Calculated properties

Q: What does WC give for CuPd2Sn (space group Fm-3m)?
A: The calculated energy gap is 0.0 eV.

Measurements on CaNb2O6 (fersmite, Pbcn) find a refractive index of 2.08 (at 589 nm, middle principal value, natural mineral, about 6 wt% rare-earth oxides and 2 wt% TiO2).
Q: What does r2SCAN+D3(BJ)-ATM give for monoclinic CaNb₂O₆ (space group C2/m, no. 12)?
A: The ⟨ε_∞⟩ is 3.961 and the directionally averaged long-wavelength refractive index is 1.990.